First-principles data

When NaNi3O6 in C2/m, #12 is calculated with r²SCAN+U, the net moment is 0.10 μB per atom.
We ran r2SCAN on NaReO2F2 in Cmcm, #63 and found that its net moment is 0.00 μB per atom.
We ran r²SCAN+U on Ti3O5 in P2/c and found that its net moment is 0.00 μB per atom.
We ran r²SCAN+U on CsNiOs2O8 in P-1, #2 and found that its net moment is 0.08 μB per atom.
When CuAl2(P2O7)2 in P21/c, #14 is calculated with r²SCAN+U, the net moment is 0.00 μB per atom.
We ran r²SCAN+U on In3UCl7 in Cm, #8 and found that its net moment is 0.18 μB per atom.
We ran r2SCAN on VRh4Ge2 in R-3m, #166 and found that its net moment is 0.00 μB per atom.
When Gd3B2N4 in Immm is calculated with r2SCAN, the net moment is 0.00 μB per atom.
We ran r2SCAN on Fe3RhO in Pm-3m, #221 and found that its net moment is 1.92 μB per atom.
When Co2RhIr3 in R-3m is calculated with r2SCAN, the net moment is 0.00 μB per atom.
When MgCo4Ga11 in P2/m, #10 is calculated with r2SCAN, the net moment is 0.00 μB per atom.
We ran r2SCAN on CaCu5-type ThFe5 and found that its net moment is 1.93 μB per atom.